Computed values

| compound | space group | theory | remark | formation enthalpy [eV atom⁻¹] |
|---|---|---|---|---|
| Ge1 O8 Sn2 Ti1 | Cmm2 | PBE | - | -1.97 |
| Mo2 S7 Se1 Ta2 | P3m1 | LDA | doubtful: it includes the strain energy of another functional's geometry | -1.11 |